{"compound": "ZrFeP", "space_group": "Pnma", "method": "r2SCAN+rVV10", "surface energy of the lowest termination of the easiest face [J/m²]": 2.01}
{"compound": "RbIn", "space_group": "R-3m", "system": "(0001) slab", "method": "DFT-r2SCAN", "work function [eV]": 1.63}
{"compound": "ScTaC", "space_group": "P-3m1", "system": "(0001) slab", "method": "r2SCAN+rVV10", "surface energy [J/m2]": 1.34}
{"compound": "Sc3ZrO", "space_group": "P6_3/mmc", "method": "DFT-r2SCAN", "volume [Å³/atom]": 19.5}
{"compound": "Re3Fe", "space_group": "I4/mmm", "method": "DFT-r2SCAN", "bulk modulus [GPa]": 324}
{"compound": "TbNi2P2", "space_group": "I4/mmm", "system": "(001) slab, without spin polarization", "method": "DFT-r2SCAN", "work function [eV]": 2.68}
{"compound": "β-ZrNCl", "method": "r2SCAN+D4", "formation energy [eV/atom]": -2.19}
{"compound": "Ca3MoO6", "space_group": "R-3", "system": "Fe_i", "method": "r2SCAN, against HSE06's band edges", "defect's deepest level, from the nearer band edge [eV]": 1.98}
{"compound": "LiReO2F4", "space_group": "P-42_1m", "method": "G0W0 with the Bethe-Salpeter equation (from r2SCAN)", "computed optical gap by G0W0 and the Bethe-Salpeter equation [eV]": 3.18, "energy of the lowest direct exciton by G0W0 and the Bethe-Salpeter equation [eV]": 3.18, "computed binding energy of the exciton that the optical gap counts [eV]": 3.55}
{"compound": "Zr5Al3N", "space_group": "P63/mcm", "method": "DFT-PBEsol", "formation energy [eV/atom]": -0.77}
{"compound": "AlB2-type BaGa2", "space_group": "P6/mmm", "system": "(10-12) slab", "method": "DFT-r2SCAN", "work function [eV]": 2.45}
{"compound": "Sc11Co4In9", "space_group": "Cmmm", "system": "(110) slab", "method": "RPBE", "adsorption energy of H by RPBE [eV]": -0.93}